DFT results

r2SCAN predicts that a ThGeO(021) slab in Cmcm, orthorhombic (remark: on (021), with the saddle 0.06 eV below the gas) has an energy barrier for dissociating gaseous NH3 on the surface (r²SCAN) of 0.00 eV.
r2SCAN gives the (0001) surface of CaHf4CN4 in R-3m (remark: on (0001), with the saddle 0.26 eV below the gas) an energy barrier for dissociating gaseous NH3 on the surface (r²SCAN) of 0.00 eV.
r2SCAN predicts that the (112) surface of TiFeNi4Al2 in P4/mmm (remark: on (112), with the saddle 0.49 eV below the gas) has an energy barrier for dissociating gaseous NH3 on the surface (r²SCAN) of 0.00 eV.
r2SCAN predicts that the (100) surface of EuO in Fm-3m (remark: on (100), N next to Eu, H to Eu and O) has an energy barrier for dissociating gaseous NH3 on the surface (r²SCAN) of 0.03 eV, a r2SCAN NH3* dissociation barrier of 0.64 eV and a transition-state energy E_TS for dissociative adsorption of NH3 (r²SCAN) of 0.03 eV.
r2SCAN predicts that a CaCu5-type SrCu5(0001) slab in P6/mmm, hexagonal (remark: on the SrCu2 side of (0001), N next to Sr, H to Cu and Sr) has an energy barrier for dissociating gaseous NH3 on the surface (r²SCAN) of 0.45 eV, a r2SCAN NH3* dissociation barrier of 1.07 eV and a transition-state energy E_TS for dissociative adsorption of NH3 (r²SCAN) of 0.45 eV.
r2SCAN gives the (001) surface of Nb5C4 in I4/m (remark: on (001), next to Nb) an energy barrier for dissociating gaseous NH3 on the surface (r²SCAN) of 0.27 eV, a r2SCAN NH3* dissociation barrier of 1.25 eV, a transition-state energy E_TS for dissociative adsorption of NH3 (r²SCAN) of 0.27 eV and a dissociative chemisorption energy of NH3 with fragments on neighbouring sites at the r²SCAN level of -1.41 eV.
r2SCAN gives a LiCa2Ge3(010) slab in Pnnm, orthorhombic (remark: on (010), N next to Ca, H to Ca and Ge) an energy barrier for dissociating gaseous NH3 on the surface (r²SCAN) of 0.36 eV, a r2SCAN NH3* dissociation barrier of 1.13 eV, a transition-state energy E_TS for dissociative adsorption of NH3 (r²SCAN) of 0.36 eV and a dissociative chemisorption energy of NH3 with fragments on neighbouring sites at the r²SCAN level of -0.14 eV.
r2SCAN gives a BaCuN(001) slab in C2/c, monoclinic (remark: on the second side of (001), with the saddle 0.46 eV below the gas) an energy barrier for dissociating gaseous NH3 on the surface (r²SCAN) of 0.00 eV.
r2SCAN predicts that a Ba5Zn3O(001) slab in P4/nmm, tetragonal (remark: on the BaO side of (001), with the saddle 0.33 eV below the gas) has an energy barrier for dissociating gaseous NH3 on the surface (r²SCAN) of 0.00 eV.
r2SCAN gives an Y4GeTe3(201) slab in Cmmm, orthorhombic (remark: on (201), N next to Y, H to Ge and Y) an energy barrier for dissociating gaseous NH3 on the surface (r²SCAN) of 0.09 eV, a r2SCAN NH3* dissociation barrier of 1.12 eV and a transition-state energy E_TS for dissociative adsorption of NH3 (r²SCAN) of 0.09 eV.
r2SCAN predicts that a Nd4SnBiON(120) slab in Pmn21, orthorhombic (remark: on (120), with the saddle 0.38 eV below the gas) has an energy barrier for dissociating gaseous NH3 on the surface (r²SCAN) of 0.00 eV.
r2SCAN predicts that a Ca2HgAl(110) slab in Fm-3m, cubic (remark: on (110), N next to Ca, H to Al and Ca) has an energy barrier for dissociating gaseous NH3 on the surface (r²SCAN) of 0.16 eV, a r2SCAN NH3* dissociation barrier of 0.95 eV, a transition-state energy E_TS for dissociative adsorption of NH3 (r²SCAN) of 0.16 eV and a dissociative chemisorption energy of NH3 with fragments on neighbouring sites at the r²SCAN level of -1.26 eV.
r2SCAN predicts that a Mo7Se8(100) slab in P-1, triclinic (remark: on (100), N next to Mo, H to Se) has an energy barrier for dissociating gaseous NH3 on the surface (r²SCAN) of 1.14 eV, a r2SCAN NH3* dissociation barrier of 2.41 eV, a transition-state energy E_TS for dissociative adsorption of NH3 (r²SCAN) of 1.14 eV and a dissociative chemisorption energy of NH3 with fragments on neighbouring sites at the r²SCAN level of 0.67 eV.
r2SCAN predicts that a Nd4SmTbTa2N8(241) slab in C2/m, monoclinic (remark: on (241)) has an energy barrier for dissociating gaseous NH3 on the surface (r²SCAN) of 0.00 eV.
r2SCAN predicts that a La5NSe4(10-1) slab in C2/m, monoclinic (remark: on (10−1), with the saddle 0.36 eV below the gas) has an energy barrier for dissociating gaseous NH3 on the surface (r²SCAN) of 0.00 eV.
r2SCAN gives the (111) surface of Ga8Al7Ge2SiAs14 in Fmm2 (remark: on the GaAl3As4 side of (111), with the saddle 0.40 eV below the gas) an energy barrier for dissociating gaseous NH3 on the surface (r²SCAN) of 0.00 eV.